Computed values

According to optB86b-vdW, a bilayer of BiTeI (Te-Bi-I from the bottom) on BiTeI (I-Bi-Te from the bottom) in AcB AcB stacking (stacking order: bottom → top, anions: uppercase) (remark: not checked against measurements) has an ω_shear (rigid layers) of 16.6 cm-1 and a rigid-layer breathing mode frequency of 21.5 cm-1.
According to rev-vdW-DF2, a bilayer of α-In2Se3-type In2Te3 (fourfold side down) on α-In2Se3-type In2Te3 (fourfold side up) in AcBbA CbBaC stacking (stacking order: bottom → top, anions: uppercase) (remark: not checked against measurements; rough, as the fitted sliding curve is poor) has an ω_shear (rigid layers) of 12.7 cm-1.